Calculated properties

Ca2Fe2O5 in Ima2 by r2SCAN+U => shortest Fe–O bond length 1.85 Å, shortest Ca–O bond length 2.31 Å
SrCuAs2O7 in P2_1/c by r2SCAN+U => shortest As–O bond length 1.65 Å, shortest Cu–O bond length 1.92 Å, shortest Sr–O bond length 2.51 Å
ZrNi6Sn in P4/mmm by r2SCAN => minimum Ni–Ni interatomic distance 2.61 Å, shortest Ni–Sn bond length 2.61 Å, shortest Zr–Ni bond length 2.62 Å
KAuCl2 in R-3m by r2SCAN+rVV10 => shortest Au–Cl bond length 2.29 Å, shortest K–Cl bond length 3.06 Å
Rh14IrCu in Amm2 by r2SCAN => shortest Rh–Ir bond length 2.65 Å, minimum Rh–Rh interatomic distance 2.66 Å, shortest Rh–Cu bond length 2.67 Å
La2HgO2S2 in P4_2/nmc by r2SCAN => shortest La–O bond length 2.36 Å, shortest Hg–S bond length 2.60 Å
Mg2Pd9Sb in P4/mmm by r2SCAN => shortest Mg–Pd bond length 2.76 Å, minimum Pd–Pd interatomic distance 2.78 Å, shortest Pd–Sb bond length 2.81 Å
ordered Hf0.5Zr0.5RhSb in Pm by r2SCAN => shortest Rh–Sb bond length 2.70 Å, shortest Hf–Rh bond length 2.71 Å, shortest Zr–Rh bond length 2.72 Å
TiNb2Te4Se2 in R3m by r2SCAN+rVV10 => shortest Ti–Se bond length 2.61 Å, shortest Nb–Te bond length 2.80 Å
Nb4VRu5 in P4/mmm by r2SCAN => shortest V–Ru bond length 2.56 Å, shortest Nb–Ru bond length 2.67 Å
HfCu12 in I4/mmm by r2SCAN => minimum Cu–Cu interatomic distance 2.35 Å, shortest Hf–Cu bond length 2.92 Å
CsKMnF4 in I4mm by r2SCAN+U => shortest Mn–F bond length 2.08 Å, shortest K–F bond length 2.80 Å, shortest Cs–F bond length 2.83 Å
Ca5Ga5Sn in P-6m2 by r2SCAN => minimum Ga–Ga interatomic distance 2.63 Å, shortest Ca–Ga bond length 3.00 Å, shortest Ca–Sn bond length 3.18 Å
Sr3MnAs3 in Pnma by r2SCAN+rVV10 => shortest Mn–As bond length 2.55 Å, shortest Sr–As bond length 3.03 Å
ZnInCl3 in Cc by r2SCAN+rVV10 => shortest Zn–Cl bond length 2.21 Å, shortest In–Cl bond length 3.00 Å
YNi3Si in P4mm by r2SCAN => shortest Ni–Si bond length 2.23 Å, shortest Y–Ni bond length 2.86 Å